| Formula | Space group | System | Functional | Remark | Result |
|---|---|---|---|---|---|
| monoclinic HfO2 | P21/c | H–Ti complex (H_{i}–Ti_{Hf}), in its lowest form at each charge | DD-r²SCAN | the supercell may bias an open shell's anisotropy; not checked against measurements | rate of change of formation energy with (001) in-plane biaxial tensile strain at charge 0 -4 meV/%; strain coefficient of the formation energy for uniaxial stress along [100], tension positive, charge state q = 0 -9 meV/% |
| α-Al2O3 | - | C substitutional on Al (C_{Al}), in its lowest form at each charge | r2SCAN | the supercell may bias an open shell's anisotropy; not checked against measurements | rate of change of formation energy with (001) in-plane biaxial tensile strain at charge 0 150 meV/%; strain coefficient of the formation energy for uniaxial stress along [100], tension positive, charge state q = 0 53 meV/% |
| InGaZnO4 | P2/m | antisite Zn on the Ga sublattice (Zn_{Ga}), with its cations ordered, in its lowest form at each charge | HSE06 | the supercell may bias an open shell's anisotropy; not checked against measurements | dE_f/dε_∥ ((001) biaxial strain, tension positive, charge state +1, EF = E_VBM) -24 meV/%; ∂E_form/∂ε for [100] uniaxial loading with free lateral relaxation, tensile strain positive, charge +1, Fermi energy at the VBM 1 meV/% |
| β-Si3N4 | P63/m | Mg on Si's site next to O on N's site, in its lowest form at each charge | DD-r²SCAN | the supercell may bias an open shell's anisotropy; not checked against measurements | dE_f/dε_∥ ((001) biaxial strain, tension positive, charge state +1, EF = E_VBM) -244 meV/%; lowest slope of formation energy vs. tensile strain among defect orientations, uniaxial stress along [100], charge +1, Fermi level at the valence band maximum -131 meV/%; upper limit over orientations of the formation energy vs. tensile strain slope, uniaxial stress along [100], charge +1, Fermi energy at the valence band edge -38 meV/% |